Calculated properties

ordered Hf0.75Ti0.25P (space group P-6m2) (P-6m2-ordered, unlike-pair fraction 0%) was studied in PET-OMAD-S (machine-learned potential), where its energy relative to the P3m1 order equals 1.340 meV/atom.
Ti3VAl2N2 (space group P-3m1) (P-3m1 order with 17% unlike pairs) was studied in rSCAN (remark: doubtful: it includes the strain energy of another functional's geometry), where its energy relative to the P3m1 order equals 0.329 meV/atom.
AgAuCu3In (space group P-3m1) (P-3m1-ordered, unlike-pair fraction 100%) was studied in OFR2 (remark: doubtful: it includes the strain energy of another functional's geometry), where its energy relative to the P3m1 order equals 4.068 meV/atom.
Hf3TiBi2As2 (space group P-3m1) (P-3m1-ordered, unlike-pair fraction 50%) was studied in vdW-DF-cx (remark: doubtful: it includes the strain energy of another functional's geometry), where its energy relative to the P3m1 order equals 0.117 meV/atom.
Within rVV10, WSSe (space group P-3m1) (remark: doubtful: it includes the strain energy of another functional's geometry) is found to have an energy relative to the P3m1 order of 0.128 meV/atom.
Au2SnBi (space group P-3m1) was studied in PET-OMat-S (machine-learned potential), where its energy relative to the P3m1 order equals 0.571 meV/atom.
Within HSE06, WTiCrC3 (space group P-6m2) (P-6m2-ordered, unlike-pair fraction 14%) (remark: doubtful: it includes the strain energy of another functional's geometry) is found to have an energy relative to the P3m1 order of -3.924 meV/atom.